Simulation summary

compound, space group, theory, formation energy per atom [eV atom⁻¹]
cubic SbP3N6, P-43m, r2SCAN+rVV10, -0.39
rhombohedral MoGa6Al7Sb6As7P, R3, r2SCAN+rVV10, -0.25
orthorhombic W6MoReSi16, Pmma, DFT-r2SCAN, -0.33
ThOs2Si, Cmcm, r2SCAN+rVV10, -0.59